Calculated properties

| crystal | space group | functional | remark | result |
|---|---|---|---|---|
| Zn₂PN₃ | No. 36 | r2SCAN+rVV10 | - | net moment 0.00 μB per atom |
| Sr2Cu3O5 | Cmmm | r2SCAN+rVV10 | - | net moment 0.00 μB per atom |
| Al(100) (Fm3̄m) deposited on SrSe(100) (Fm3̄m) | - | r2SCAN+rVV10 | - | shortest distance across 2.67 Å; interface dipole 1.20 eV |
| Ag(100) (Fm3̄m) deposited on BaSnO₃(100) (Pm3̄m) | - | r2SCAN+rVV10 | this method failed a lab check: work of separation | work of separation 1.37 J/m² |
| SrSe(100) (Fm3̄m) deposited on Si(100) (Fd3̄m) | - | r2SCAN+rVV10 | - | shortest distance across 2.47 Å; interface dipole -1.94 eV |
| SrCaGe(001) (Pnma) deposited on Sr₄P₂O(101) (I4/mmm) | - | r2SCAN+rVV10 | - | work of separation 1.10 J/m²; shortest distance across 2.24 Å; interface dipole 1.05 eV |
| Al₀.₉₃₇₅Ga₀.₀₆₂₅As₀.₆₂₅P₀.₃₇₅/GaAs heterojunction, (001) orientation, at the in-plane lattice constant of GaAs | - | HSE06 with spin–orbit coupling | - | electron barrier from the first layer into the second 0.0467 eV; hole barrier from the first layer into the second -0.669 eV; calculated first layer's gap 1.93 eV; calculated second layer's gap 1.30 eV |
| PbTe(100) (Fm3̄m)/Sc₂Si₂O₇(010) (C2/m) heterostructure | - | r2SCAN+rVV10 with HSE06 band edges | - | valence offset (film less substrate) 3.40 eV; conduction offset (film less substrate) -2.61 eV |